DFT results

formula, space group, functional, largest lasting moment of a d shell in the paramagnet [μB], largest instantaneous moment of a d shell [μB], mass enhancement of the quasiparticles
Sn5Co2Y4, "C2/m, #12", PBEsol+DMFT, 0.306, 1.409, 1.285